Calculated properties

## B1 In1 O2 (R-3c, No. 167)
DFT (r2SCAN) results
net moment: 0.0 μB/atom

## C15 Li1 Nb12 S6 Ta6 (P31m, No. 157)
DFT (r2SCAN) results
states at Fermi level: 0.12 per eV per atom

## NaPtGa2 (Pnma), (101) surface
r2SCAN+rVV10 results
work function: 2.5 eV

## Ca1 Fe1 Mn1 O4 (Pnma, No. 62)
r2SCAN+U results
calculated least direct gap: 1.18 eV

## Au1 Cu2 O12 V3 (C2/c, No. 15)
r2SCAN+U results
net moment: 0.0 μB/atom

## Al6 Li1 Nb1 Pd16 Zn8 (Fm-3m, No. 225)
DFT (r2SCAN) results
energy of formation: -0.7 eV/atom

## Dy5Si3O12N (P63/m)
DFT-PBEsol results
bulk modulus: 121 GPa

## Ga1 N1 Y3 (Pm-3m, No. 221)
r2SCAN+rVV10 results
volume: 21 Å³/atom

## Mn1 Sn1 (1 0 0) (Pnma, No. 62)
DFT (r2SCAN) results
surface energy: 0.8 J/m2

## C10 F1 Si10 (P-3m1, No. 164)
r2SCAN+rVV10 results
volume: 10 Å³/atom

## Cr1 N3 Ti2 (I4/mmm, No. 139), H_i center
DFT (r2SCAN) results
binding energy of one added H atom: -2.42 eV
volume that one added H atom takes up: 5.0 Å³
change of the cell's net moment with one H atom added: 0.44 μB

## Bi1 O5 Tc1 (P-1, No. 2)
r2SCAN+rVV10 results
bulk modulus: 31 GPa

## Al1 Ir1 Pt1 Zn1 (F-43m, No. 216)
DFT (r2SCAN) results
density: 14.45 g/cm³
energy above competing phases: 102 meV/atom
cohesive energy: 5.20 eV/atom
states at Fermi level: 0.37 per eV per atom

## Cs1 S2 Se3 Ta2 Te1 W1 (Pmm2, No. 25), compare: mixture
BEEF-vdW against the same mixture relaxed again results
energy in BEEF-vdW above the mixture of its competing phases: 44 meV per atom

## Cr1 O15 Re2 Ta2 (P-1, No. 2)
hybrid DFT (HSE06) results
calculated least direct gap: 2.45 eV

## Ba6 Cu4 In1 O10 S4 Sc3 (1 1 5) (Amm2, No. 38)
DFT (r2SCAN) results
remark: perhaps lowered by a distortion
surface energy: 0.8 J/m2